Calculated properties

With TASK, we obtain for interstitial-type O defect near the boundary of non-crystalline HfO2 on non-crystalline InGa3Zn2O8 (3.1 Å into the amorphous HfO2 from interface 1, bonded to 1 Hf + 2 O at charge +2, bonded to 4 Hf at charge -2) (remark: one site in one model; includes a wider rearrangement of the stack; the defect moves or rebonds away from this site; not converged with the cell's size; its depth differs with its charge; the same calculation in HSE06 missed its lab check) a 0/-2 trap level above the valence band edge of amorphous InGa3Zn2O8 of 1.13 eV.
Calculations on substitutional C on an O site near the amorphous Al2O3/amorphous InGa3Zn2O8 interface (1.0 Å into the amorphous InGa3Zn2O8 from interface 1) with DFT (r2SCAN) (remark: one site in one model; one charge is only metastable; the glass itself may hold the carrier; includes a wider rearrangement of the stack; the same calculation in HSE06 missed its lab check) yield a +3/+2 trap level above the valence band edge of amorphous InGa3Zn2O8 of 1.89 eV, a +2/+1 trap level above the valence band edge of amorphous InGa3Zn2O8 of 1.81 eV, a +1/0 trap level above the valence band edge of amorphous InGa3Zn2O8 of 1.97 eV, a 0/-1 trap level above the valence band edge of amorphous InGa3Zn2O8 of 2.58 eV and a 0/-2 trap level above the valence band edge of amorphous InGa3Zn2O8 of 2.27 eV.